DFT results

According to r2SCAN, a MgLi2(100) slab (No. 63) (4.9-Å-thick slab) has an average DOS within approximately ±0.4 eV of the Fermi level of 0.521 states/eV per atom. At the PBEsol level, a neutral V_N center (site 3 of 6) in Ga2InN3 (No. 156) (36-atom cell, μ_i = μ_i(pure element)) shows a defect formation enthalpy ΔH_f of 1.44 eV.